Simulation summary

r2SCAN+rVV10 run on bare Ru(0001), reaction Ru(EtCp)(dmpd) → C14H19Ru* + H* (by C-H scission; Ru(EtCp)(dmpd) = (2,4-dimethylpentadienyl)(ethylcyclopentadienyl)ruthenium) at a full inhibitor layer of ethanol (bound by EtOH → C2H5O* + ½ H2; 5.7 per nm²), less one molecule per cell,, 1.57 nm² cell (remark: the inhibitors move aside, over an unknown barrier) finished: length of the reacting C–H bond in the transition-state structure = 1.53 Å, length of the reacting H–Ru bond in the transition-state structure = 1.68 Å, length of the reacting C–Ru bond in the transition-state structure = 2.31 Å